beta-Bi2O3 was studied in MS2, where its average electron effective mass equals 0.29 m₀.

CaMgTi4O10 (No. 38) was studied in hybrid DFT (HSE06) (remark: doubtful), where its average electron effective mass equals 1.26 m₀.

LiSb3O4Br2 (No. 38) was studied in r2SCAN+D4, where its average electron effective mass equals 0.58 m₀.

Li4Cl2IBr (No. 82) was studied in AM05, where its average electron effective mass equals 0.46 m₀.

YSc2Al2N5 (C2/m) (+0.5% biaxial strain in the (001) plane) was studied in DFT (PBEsol) (remark: doubtful), where its average electron effective mass equals 0.36 m₀.

In experiments on SrO (Fm-3m), the electron mass is 0.77 m_e (polaron, Hall mobility). Within DFT-LDA, rock salt SrO (No. 225) is found to have an average electron effective mass of 0.50 m₀.

Within DFT (r2SCAN), Rb2NaFeBr6 (No. 225) (in the unit cell of Cs2NaFeBr6) (remark: doubtful) is found to have an average electron effective mass of 3.01 m₀.

In2Al3As4Sb (No. 119) was studied in DFT (r2SCAN), where its average electron effective mass equals 0.10 m₀.

Ga4AlAsP4 (No. 44) was studied in DFT (r2SCAN) (remark: doubtful), where its average electron effective mass equals 0.33 m₀.

Within DFT (PBEsol), Rb2NaTa3O9 (No. 164) is found to have an average electron effective mass of 0.39 m₀.

MoH3F3 (R3m) was studied in rev-vdW-DF2, where its average electron effective mass equals 2.61 m₀.

Sr2LuIn3O8 (No. 166) was studied in DFT (PBEsol), where its average electron effective mass equals 0.30 m₀.

andalusite (Al2SiO5) was studied in optPBE-vdW (remark: doubtful: the differences between the cells may be largely numerical noise or rounding), where its average electron effective mass equals 0.47 m₀.

Mg2TaN3 (No. 15) (uniaxially strained by -1.5% along [010]) was studied in mBEEF, where its average electron effective mass equals 0.64 m₀.

Within MS2, PdSeBr (C2/m) is found to have an average electron effective mass of 0.48 m₀.

Within WC, In2NbVO8 (No. 3) is found to have an average electron effective mass of 2.13 m₀.

Within DFT (r2SCAN), La3Y2LuO9 (P3m1) is found to have an average electron effective mass of 2.17 m₀.

Within LAK, ScTaO4 (P21) (remark: doubtful) is found to have an average electron effective mass of 2.89 m₀.

C6H18Cl4P2Si (No. 14) was studied in PBEsol+D3 (remark: doubtful), where its average electron effective mass equals 2.09 m₀.

C18H12N2O2 (P-1) was studied in HISS, where its average electron effective mass equals 3.84 m₀.

Pb2CdS2Se (C2) was studied in SOGGA, where its average electron effective mass equals 0.18 m₀.

Within DFT-LDA, CdBi2S4 (R-3m) is found to have an average electron effective mass of 0.16 m₀.

Within rMGGAC, C7H5IO2 (No. 4) (pressure: 1.5 GPa) is found to have an average electron effective mass of 3.73 m₀.

KIrSe2 (No. 166) was studied in optB88-vdW, where its average electron effective mass equals 0.34 m₀.